With PBE, we obtain for In₂GeSiO₇ (Cm) a lowest zone-centre optic mode frequency (negative when imaginary) of 95.30 cm-1 and a direction-averaged optical dielectric constant of 3.700.

Calculations on SiGe (I4̄m2) with PBE yield a shear modulus (VRH average) of 55.25 GPa, a Hill-averaged Young's modulus of 132.5 GPa, a c11 of 155.2 GPa, a c12 of 20.81 GPa and a c13 of 45.12 GPa.

Calculations on LaMnRuSi2 (I-4m2) with PBEsol yield an a of 4.062 Å, a c of 10.36 Å, a mass per unit volume of 6.818 g/cm³, a mean nearest-neighbour distance of 2.549 Å, a d_min(Si–first shell) of 2.397 Å and a maximum first-shell bond length around silicon of 2.638 Å.

Calculations on PbHgSe2 (R-3m) (at 1 GPa) with PBEsol yield a mean atomic volume of 25.1 A^3/atom.